[DFT (PBEsol)] NaAlNBr (R3m), under 3 GPa pressure: a = 3.739 Å, c-axis lattice parameter = 20.41 Å, density = 2.901 g/cm^3, mean distance to the closest neighbouring atom = 2.072 Å, smallest first-neighbour distance of nitrogen = 1.686 Å, first-shell N bond distance (max.) = 1.686 Å